Calculated properties

crystal & system & method & remark & result \\
\hline
unsupported 6-cation-layer Hf0.5Zr0.5O2 (001) slab cleaved from the tetragonal P42/nmc phase & indices defined for lattice constants 3.6, 3.6, 5.2 Å, hafnium and zirconium occupying alternate planes, double-sided adsorption with 2 NH3 per side in a 26 Å² cell & LDA on r2SCAN+rVV10 geometries & not checked against measurements; the bare film is only metastable; it may have no barrier to the lower form; only metastable & integral adsorption energy per NH3, starting from the uncovered film (negative for exothermic uptake) -1.204 eV \\
a free-standing (101) film of 8 cation layers cut from polar orthorhombic (Pca21) ZrO2 & polar axis c, with 1 × (NH2⁻ added on the positive face and H⁺ added on the negative face) per 37 Å² cell & LDA on r2SCAN+rVV10 geometries & not checked against measurements; the bare film is only metastable & reaction energy relative to the bare film per pair of charges added to the surfaces, with uptake of NH3 (negative if favorable) -2.667 eV \\
unsupported 4-cation-layer HfO2 (001) slab cleaved from the tetragonal P42/nmc phase & indices w.r.t. 3.6×3.6×5.2 Å cell, O swapped for 2 F on both sides, 2× per side per 25 Å² & r2SCAN+rVV10 & not checked against measurements; the film left that phase as it relaxed, and what it became depends on the search; the bare film is only metastable & total-energy change per oxygen atom of the bare film replaced by 2 F, with uptake of HF and release of H2O (exothermic if negative) -2.554 eV \\